Computed values

Bi2Au6Ba in Immm by r2SCAN+rVV10 => resistivity times mean free path along worst axis 29.6 ×10⁻¹⁶ Ω m²
BiZr in Cmcm by r2SCAN => absorption of a small sphere in water (400 to 700 nm) 12 μm²/μm³, absorption of a small sphere in water (700 to 1350 nm) 4.1 μm²/μm³
Ti3Te3S in P21/m by HSE06 => sizes of the largest moments within atomic spheres (Ti) 0.91 μB
SnGeF6 in Fm-3m by r2SCAN + spin-orbit coupling => valence spin splitting 0.00 meV, valence spin splitting coefficient α 0.00 eV Å, conduction spin splitting 0.00 meV, conduction spin splitting coefficient α 0.00 eV Å
Tl4Ce3S8 in R-3m by r2SCAN+rVV10 shifted to the HSE06 gap => refractive index at long wavelengths 2.79, electronic permittivity 7.80, refractive index at 589 nm 3.05, birefringence at long wavelengths 0.000, birefringence at 589 nm 0.033, onset of direct absorption at 1 per μm 0.98 eV
Zn4PdLa in Pmma by r2SCAN => electrons per atom (filled shells, Zn 3d) 10, band centre from the Fermi level (filled shells, Zn 3d) -7.37 eV
Al2Zn9La in I41/amd by r2SCAN => interband ε2 (3 eV) 18, interband ε2 (5 eV) 4.4
Mo2Pd3Pt2 in C2/m by r2SCAN => resistivity times mean free path along worst axis 14.8 ×10⁻¹⁶ Ω m²
Ti5Ir4Ga in P4/mmm by r2SCAN => magnetisation 0.026 T, spin polarisation at Fermi level -4 %
MnZnP2O7 in P21/c by r2SCAN+U => largest spin moment within a sphere 4.24 μB, mean spin splitting in the top 1 eV of filled states 0.005 eV, mean spin splitting in the bottom 1 eV of empty states 0.006 eV, best other order less best altermagnet -0.1 meV per magnetic atom
Ga2Cu2Sc in P4/nmm by r2SCAN => interband ε2 (3 eV) 17, interband ε2 (5 eV) 6.3
Co5V4As5 in I-4 by r2SCAN => magnetic moment 0.00 μB per atom
GaInRh2 in P4/mmm by r2SCAN => interband ε2 (0.5 eV) 23, interband ε2 (0.75 eV) 17, interband ε2 (1 eV) 20, interband ε2 (1.25 eV) 18, interband ε2 (1.5 eV) 17, interband ε2 (2 eV) 14
Ir5VZr6 in Cmmm by r2SCAN => volume 17.7 Å³ per atom
C36H42O2 in P-1 by r2SCAN+rVV10 => energy above hull 99 meV/atom, cohesive energy 4.90 eV/atom, density 1.33 g/cm³
Ga5InCu in P4/mmm by r2SCAN => unscreened plasma energy of free electrons 9.30 eV, least unscreened plasma energy over polarisations 9.19 eV, lowest plasmon 13.29 eV, plasmonic quality −ε1/ε2 at 633 nm 1.6, sunlight absorbed by an opaque piece 12 %, daylight through a 10 nm film 10 %
W2O8P in P212121 by r2SCAN+U => interband ε2 (3 eV) 0.36, interband ε2 (5 eV) 5.5
Al3AcCaO7 in Cmm2 by r2SCAN => volume 13.4 Å³ per atom
MoLiNaCl6 in P-31c by r2SCAN+U => other spins edge below the valence band top 0.75 eV, other spins edge above the conduction band bottom 1.32 eV
C16H14ClNO4 in P-1 by r2SCAN+rVV10 => mean Bader charge (C) 0.33 e, mean Bader charge (H) 0.06 e, mean Bader charge (O) -1.18 e, mean Bader charge (N) -1.26 e, mean Bader charge (Cl) -0.15 e
Ni15Mn2Ca2 in R-3m by r2SCAN => magnetic moment 0.86 μB per atom
CdCu2SiTe2S2 in C2 by r2SCAN => shear modulus 26.7 GPa, Young's modulus 70.4 GPa, Poisson ratio 0.32, density 5.25 g/cm³, hydrostatic bulk modulus 65.0 GPa, universal anisotropy index 0.88
ZnPt2Ba2 in Immm by r2SCAN => resistivity times mean free path along worst axis 26.0 ×10⁻¹⁶ Ω m²
CaUO3 in Pmma by HSE06 => sizes of the largest moments within atomic spheres (U) 1.50 μB
RbKMgH4 in Cmcm by r2SCAN => mean Bader basin volume (Rb) 27.6 Å³, mean Bader basin volume (K) 22.2 Å³, mean Bader basin volume (Mg) 6.2 Å³, mean Bader basin volume (H) 14.8 Å³
C10H22O2Sn in P-1 by r2SCAN+rVV10 shifted to the HSE06 gap => refractive index at long wavelengths 1.66, electronic permittivity 2.75, refractive index at 589 nm 1.68, birefringence at long wavelengths 0.032, birefringence at 589 nm 0.038, Abbe number 35
EuNaPS4 in P21/m by r2SCAN => density 3.27 g/cm³
PdMgSr3O6 in R-3c by r2SCAN => bulk over shear modulus 1.73, longitudinal sound speed 6.17 km/s, transverse sound speed 3.53 km/s, mean sound speed 3.92 km/s, Debye temperature 491 K, minimum lattice thermal conductivity 1.3 W/(m K)
RbSrInBr6 in P-31c by r2SCAN+rVV10 => electron effective mass 0.92 electron masses
Ag2BaGeTe3S in P1 by r2SCAN+rVV10 => electron effective mass 0.46 electron masses
WTiZnO6 in P-31c by r2SCAN => electron mass (in the ab plane) 1.5 m_e, electron mass (along c) 2.6 m_e
InRu6La12 in Im-3 by r2SCAN => plasma frequency 2.05 eV, rms Fermi velocity 2.16 ×10⁵ m/s, resistivity times mean free path 28.5 ×10⁻¹⁶ Ω m²